Calculated properties

Calculations on the calcium thallium indium nitride Ca2Tl2In2N in P-3m1, #164 with r²SCAN yield a ΔEf of -0.45 eV atom⁻¹. With r²SCAN, we obtain for Ra2SnO4 in I4/mmm a density ρ of 8.63 g/cm3, a ΔE vs. competing phases of -39 meV per atom and a cohesive energy per atom of 5.00 eV atom⁻¹. With r2SCAN+rVV10, we obtain for a (001)-oriented surface of strontium tantalum nitride SrTaN2 in P21/m, #11 a work function of 2.79 eV. Calculations on the sodium barium aluminum nitride NaBaAl3N4 in P-1, #2 with HSE06 yield a theoretical energy gap of 3.87 eV. Calculations on Ba5PbBi6O17F in P1 with r²SCAN yield a theoretical energy gap of 0.25 eV. Calculations on a (041)-oriented surface of Mn-Ni-Al compound MnNi3Al4 in Cmmm, #65 with r²SCAN yield a γ_surf of 1.69 J/m². With PBEsol, we obtain for a (20-21)-oriented surface of La-Ni-Ir compound LaNi2Ir3 in P6/mmm, #191 (nonmagnetic calculation) a γ_surf of 2.28 J/m². With r²SCAN, we obtain for a (010)-oriented surface of sodium yttrium sulfide NaY2S3 in Immm, #71 a work function of 2.14 eV. With r²SCAN, we obtain for BaEr3Co7Si7 in P4/nmm a ΔEf of -0.71 eV atom⁻¹. Calculations on the magnesium zirconium nitride MgZr2N3 in Pnma, #62 with r²SCAN yield a shear elastic modulus of 168 GPa and a Young's modulus E of 404 GPa. Calculations on Na7Mg8Au7HfSn3Sb2O28 in P1, #1 with r²SCAN yield a shear elastic modulus of 55 GPa and a Young's modulus E of 142 GPa. Calculations on the lutetium magnesium aluminum oxide LuMgAlO4 in Pnma, #62 with HSE06 yield a theoretical minimum direct band gap of 5.91 eV and a theoretical band gap with SOC of 5.87 eV. With DD-RSH-CAM with spin-orbit coupling, we obtain for Zn2InGaAl2Sn2N8 in Pc, #7 a theoretical energy gap of 2.73 eV. With r2SCAN+rVV10, we obtain for the (11-20) Al13AsP10Se3 surface in P3, #143 a γ_surf of 0.98 J/m². With r²SCAN, we obtain for Mn8AlSi7N16 in I-4, #82 a net magnetization of 0.01 μB per atom. With r²SCAN, we obtain for BaSrInTaO6 in R3 a net magnetization of 0.00 μB per atom.